Computed values

1. monoclinic Ba₄AsI₂Cl (#10): r2SCAN+rVV10 plasma frequency 2.91 eV, Fermi-surface rms average of vF 5.16 ×10⁵ m/s, resistivity–mean free path product (ρλ) 32.3 ×10⁻¹⁶ Ω m², lowest plasma frequency ωp 2.66 eV, maximum Drude plasma frequency 3.24 eV, ρλ product along the best axis 27.2 ×10⁻¹⁶ Ω m²
2. tetragonal BaCaSi (#129): r2SCAN shifted to the HSE06 gap long-wavelength refractive index 3.74, high-frequency dielectric constant ε∞ 14.0, index of refraction n for 589 nm light 4.52, optical anisotropy Δn in the long-wavelength limit 0.048, birefringence Δn at 589 nm 1.054, direct-transition absorption onset at α = 1 × 10⁴ cm⁻¹ 0.47 eV
3. monoclinic Cs₃TlV₂Br₉ (#12): r2SCAN+U+rVV10 mean atomic volume 33.6 Å^3/atom
4. monoclinic PtUSe₄ (#10): r2SCAN+rVV10 plasma frequency 1.95 eV, Fermi-surface rms average of vF 2.99 ×10⁵ m/s, resistivity–mean free path product (ρλ) 41.9 ×10⁻¹⁶ Ω m², lowest plasma frequency ωp 1.03 eV, maximum Drude plasma frequency 2.44 eV, ρλ product along the best axis 28.8 ×10⁻¹⁶ Ω m²
5. trigonal BaBiPuO₆ (#163): r2SCAN+U formation energy from the elements -2.28 eV per atom
6. TiRuRhSb (I-4m2), 99Ru Mössbauer spectrum: r2SCAN ruthenium isomer shift referenced to metallic ruthenium -0.52 mm/s, electric quadrupole interaction parameter eQV_zz for ruthenium -0.17 mm/s, EFG tensor eigenvalue Vzz for Ru -2.22 ×10²¹ V/m², ruthenium electric field gradient (EFG) asymmetry parameter 0.00
7. monoclinic La₄Mg₇Ge₆ (#12): r2SCAN perceptual lightness L* 76, redness (a*) 1, b* -1, metric chroma C*ab 1
8. rhombohedral LaIr₃Si₇ (#167), Ir-193 Mossbauer data: r2SCAN iridium isomer shift referenced to metallic iridium 0.33 mm/s
9. monoclinic KCoMnCl₅ (#15): r2SCAN+U+rVV10 average Bader volume per K atom 21.2 Å3, average Bader volume per Co atom 13.0 Å3, average Bader volume per Mn atom 11.5 Å3, average Bader volume per Cl atom 31.6 Å3
10. monoclinic indium tribromide (InBr₃) (#12): HSE06 theoretical Eg 3.68 eV
11. monoclinic Tb₂RuGe₂ (#12): r2SCAN free-carrier plasma energy without interband screening 2.02 eV, minimum principal-axis bare plasma energy ħω_p,min 1.72 eV, lowest plasmon energy 16.38 eV, solar absorptance of an opaque sample 52 %, daylight transmittance of a 10 nm film 31 %, hyperbolic bandwidth 0.00 eV
12. orthorhombic Ti₄PtN₂ (#63): r2SCAN electronic density of states at the Fermi level N(EF) 0.55 per eV per atom
13. orthorhombic WMo₂MnB₄ (#38): r2SCAN mean Bader charge on tungsten atoms 0.85 e, mean Bader charge on molybdenum atoms 0.75 e, mean Bader charge on manganese atoms 0.73 e, mean Bader charge on boron atoms -0.77 e
14. tetragonal Co₂GaGe (#123): r2SCAN imaginary part of the interband dielectric function at 0.5 eV 16, imaginary part of the interband dielectric function at 0.75 eV 20, imaginary part of the interband dielectric function at 1 eV 11, imaginary part of the interband dielectric function at 1.25 eV 10, imaginary part of the interband dielectric function at 1.5 eV 13, imaginary part of the interband dielectric function at 2 eV 18
15. trigonal Cs₃Ca₂SnCl₉ (#164): HSE06 theoretical Eg 4.67 eV
16. SrCrHO2 (P4/mmm): r2SCAN formation energy from the elements -2.14 eV per atom
17. orthorhombic Mg₃IrAg (#63): r2SCAN free-carrier plasma energy without interband screening 5.34 eV, minimum principal-axis bare plasma energy ħω_p,min 4.49 eV, lowest plasmon energy 12.03 eV, −ε1/ε2 at 633 nm 0.74, solar absorptance of an opaque sample 32 %, daylight transmittance of a 10 nm film 35 %
18. rhombohedral CsRu(SO₄)₂ (#148): r2SCAN net magnetic moment μ 0.00 μ_B/atom
19. rhombohedral K₃In₃SnS₈ (#166): r2SCAN+rVV10 ΔE(VB1–VB2) 0.00 eV
20. Cr2Ni9Zn (P4/mmm): r2SCAN C11 269 GPa, C12 160 GPa, C13 150 GPa, C33 268 GPa, C44 135 GPa, C66 143 GPa
21. YPTeS3 (P-1): r2SCAN+rVV10 average Bader volume per Y atom 14.9 Å3, average Bader volume per P atom 12.9 Å3, average Bader volume per Te atom 42.8 Å3, average Bader volume per S atom 29.2 Å3
22. monoclinic C₁₃H₁₈N₂O (#4): HSE06 theoretical Eg 4.45 eV
23. orthorhombic Mn₂B₃ (#63): r2SCAN maximum sphere-projected spin moment 2.79 μB
24. orthorhombic HoPdGe (#59): r2SCAN Ge 4p orbital occupancy per atom 3.1, barycentre of the filled part of the Ge 4p band referenced to the Fermi energy -3.02 eV
25. orthorhombic VCr₂Ir₃ (#65): r2SCAN net magnetic moment μ 0.00 μ_B/atom
26. tetragonal Mg₂NbIr₅B₂ (#127): r2SCAN C_abs/V of a small sphere in water (400–700 nm) 10 μm²/μm³, C_abs/V of a small sphere in water (700–1350 nm) 4.2 μm²/μm³
27. monoclinic V₂Cr₈Fe (#12): r2SCAN net magnetic moment μ 0.00 μ_B/atom
28. tetragonal CsPbBrCl₂ (#127): r2SCAN+rVV10 average Bader volume per Cs atom 41.0 Å3, average Bader volume per Pb atom 23.8 Å3, average Bader volume per Br atom 42.4 Å3, average Bader volume per Cl atom 35.4 Å3
29. Lu2Ir3Si5 (Ibam): r2SCAN K0 181 GPa
30. orthorhombic Pd₂Cu₂Ag₃ (#65): r2SCAN C_abs/V of a small sphere in water (400–700 nm) 22 μm²/μm³, C_abs/V of a small sphere in water (700–1350 nm) 5.1 μm²/μm³
31. tetragonal YAgZnGa₂ (#119): r2SCAN ρλ figure of merit along the worst transport axis 15.8 ×10⁻¹⁶ Ω m²
32. orthorhombic YPtSn₂ (#63): r2SCAN ρλ figure of merit along the worst transport axis 50.6 ×10⁻¹⁶ Ω m²